the study of adsorption in HSE06+D4 (starting from r2SCAN's structures) run on (110)-oriented La₂Rh₃Bi₂ surface (space group I2₁3) finished: E_ads(H) from HSE06+D4 = -0.68 eV, ΔE_ads(CO) at the HSE06-D4 level = -2.38 eV, difference in adsorption energies (H minus CO) at the HSE06-D4 level = 1.71 eV
r2SCAN meta-GGA run on ordered W₀.₈₁₂₅Mo₀.₁₈₇₅ (space group Amm2) finished: average formation energy E_f for a vacancy set = 3.47 eV